Calculated properties

[DFT-LDA] Cu4Mg2SiGeSe7S in Pm (remark: doubtful: it includes the strain energy of another functional's geometry): ΔHf = -0.5 eV/atom
[DFT (PBEsol)] YInSe3 in R3c: ΔHf = -1.1 eV/atom
[DFT-LDA] Ba₂HfSe₄ in I4/mmm (remark: doubtful: it includes the strain energy of another functional's geometry): ΔHf = -1.7 eV/atom
[PET-OMat-S (machine-learned potential)] Tl₂TeCl₄I₂ in I4/m: ΔHf = -0.9 eV/atom
[DFT-LDA] coesite (SiO₂) (remark: doubtful: it includes the strain energy of another functional's geometry): ΔHf = -3.0 eV/atom [experimental value: formation enthalpy -906 kJ/mol (coesite)]
[r2SCAN-L] ZrPd2Au in I4/mmm (remark: doubtful: it includes the strain energy of another functional's geometry): ΔHf = -0.7 eV/atom
[MS-PBEl] TiIrGe in P-62m (remark: doubtful: it includes the strain energy of another functional's geometry): ΔHf = -0.8 eV/atom
[PET-OMat-S (machine-learned potential)] In4AlP4Sb in I-4m2: ΔHf = -0.2 eV/atom
[DFT (r2SCAN)] MgSn₅Te₆ in C2/m: ΔHf = -0.4 eV/atom
[DFT-LDA] YCu3Ga2 in P63/mmc (remark: doubtful: it includes the strain energy of another functional's geometry): ΔHf = -0.3 eV/atom
[GAM] ZrHf₃TaCo in Imm2 (remark: doubtful: it includes the strain energy of another functional's geometry): ΔHf = 0.0 eV/atom
[hybrid DFT (HSE06)] MgNi₆Ge₆ in P6/mmm (remark: doubtful: it includes the strain energy of another functional's geometry): ΔHf = -0.3 eV/atom
[SG4] Ag3SiTe4 in Pmn21 (remark: doubtful: it includes the strain energy of another functional's geometry): ΔHf = 0.0 eV/atom
[DFT (r2SCAN)] Au5In in P2/m: ΔHf = -0.1 eV/atom
[DFT (r2SCAN)] Ni₂AuIn₂ in P4/mbm: ΔHf = -0.1 eV/atom
[hybrid DFT (HSE06)] Nb₂PtAl₃ in P6₃/mmc (remark: doubtful: it includes the strain energy of another functional's geometry): ΔHf = -0.8 eV/atom
[DFT (PBEsol)] Cd₃Zn₃TeS₃Se₂ in Cm: ΔHf = -0.6 eV/atom
[DFT (r2SCAN)] CoCu₃Sn₆ in P2₁/c: ΔHf = 0.1 eV/atom
[PET-MAD-S 1.6 (machine-learned potential)] Zr3MoW in Cmcm: ΔHf = 0.1 eV/atom
[DFT (r2SCAN)] TiPdAu in I4mm: ΔHf = -0.6 eV/atom
[MS0] Sc2Pd2Pb in P4/mbm: ΔHf = -0.9 eV/atom
[PET-OMat-S (machine-learned potential)] V₂Te₃ in R-3 (remark: not the ground state): ΔHf = -0.3 eV/atom
[mBEEF] MgZnSiO4 in P2/m: ΔHf = -2.5 eV/atom
[r2SCAN+rVV10] ordered Cu₂Mo₀.₅W₁.₅O₇ in P1 (remark: doubtful: it includes the strain energy of another functional's geometry): ΔHf = -1.8 eV/atom
[PET-OMat-S (machine-learned potential)] Pt₂Cu₅ in C2/c: ΔHf = -0.1 eV/atom
[DFT-LDA] ordered Hf₀.₂₅Zr₀.₇₅S₁.₅Se₀.₅ in Cm (remark: doubtful: it includes the strain energy of another functional's geometry): ΔHf = -1.6 eV/atom
[BEEF-vdW] PdAuIn₂ in P4/mmm (remark: doubtful: it includes the strain energy of another functional's geometry): ΔHf = -0.2 eV/atom
[SevenNet-0 (machine-learned potential)] CoPTe in Pbca: ΔHf = -0.4 eV/atom
[DFT (r2SCAN)] TiV4Cr in C2/m: ΔHf = 0.1 eV/atom
[DFT-LDA] KInS in Cmcm (remark: doubtful: it includes the strain energy of another functional's geometry): ΔHf = -0.8 eV/atom
[PET-OMat-S (machine-learned potential)] ordered Sr₁.₅Ca₀.₅Zn in P4/mmm: ΔHf = -0.1 eV/atom
[MACE-MPA-0 (machine-learned potential)] Pt₅NiCu₄ in P4/mmm: ΔHf = -0.1 eV/atom